DFT results

[rev-vdW-DF2//r2SCAN+rVV10] a-SiO2 at a surface coverage of 4.1 OH/nm², reaction O-H* + O-Al(NMe2)2* → (O)2Al(NMe2)* + HNMe2 (later ligand exchange; following O-H* + Al(NMe2)3 → O-Al(NMe2)2* + HNMe2; the grafted Al is bonded to one O and one OH of the surface), in-plane supercell area of 1.45 nm² (remark: r2SCAN+rVV10 missed its lab check on barriers; may be largely strain; one patch of a glass that a learned potential made; the path ends above the lowest product, and the step's own rise may be far lower): effective activation barrier E_eff (maximum height of any state above any preceding state, desorption included) = 1.69 eV